DFT results

We ran MACE-MPA-0 (machine-learned potential) on Au2GeSe3 (Cc) and found that its lowest optical phonon at the zone centre (negative if imaginary) is 20.77 cm⁻¹.
We ran HSE06 on ZnCd5SeS3Te2 (No. 8) ((010)-plane biaxial strain: -2%) and found that its computed smallest direct gap is 1.556 eV, its energy relative to the unstrained cell is 5.437 meV/atom and its mean in-plane stress, positive in tension is -1.526 GPa.
When Mg3CdSe2STe (No. 8) is calculated with PBEsol, the volume is 27.3 Å³/atom.
We ran GAM on Zn3HgSTe3 (No. 156) and found that its elastic constant C44 is 14.90 GPa, its Poisson's ratio (Hill average) is 0.334, its longitudinal speed of sound in a polycrystal is 3.077 km/s, its transverse speed of sound in a polycrystal is 1.535 km/s and its elastic Debye temperature is 164.0 K.
We ran r2SCAN on Na3H2At (No. 139) ((001)-plane biaxial strain: +1%) and found that its lowest optical phonon at the zone centre (negative if imaginary) is 57.78 cm⁻¹, its mean electronic relative permittivity is 3.398, its long-wavelength refractive index (mean over directions) is 1.843 and its birefringence (extraordinary less ordinary index) is 0.009.
We ran HSE06 on HgMg3Te4 (No. 215) (external pressure of 6 GPa) and found that its computed band gap is 2.19 eV.
We ran Tersoff (force field) on SiC (P42/mnm) and found that its energy relative to the P63mc structure is 236.3 meV/atom.
We ran HSE06 on Mo5NbTa2 (No. 12) and found that its elastic Debye temperature is 345.5 K.
When CdHg3S3Te (Pmn21) is calculated with Stillinger-Weber (force field), the shear modulus (Hill average) is 23.97 GPa, the Young's modulus (Hill average) is 63.38 GPa, the highest zone-centre vibration of the computed cell is 353.4 cm⁻¹, the energy of mixing from Hg4S3Te and Cd4S3Te in the Pmn21 structure is -0.361 meV/atom, the Poisson's ratio (Hill average) is 0.322 and the longitudinal speed of sound in a polycrystal is 3.559 km/s.
We ran r2SCAN on IrTaHf2O8 (No. 35) and found that its volume is 11.9 Å³/atom.
When MnAg2SiS3Se (No. 8) is calculated with LAK, the largest spin moment on one atom is 4.420 μB.
When molybdenum dinitride (No. 187) (external pressure of 16 GPa) is calculated with DD-RSH-CAM, the computed smallest direct gap is 1.763 eV.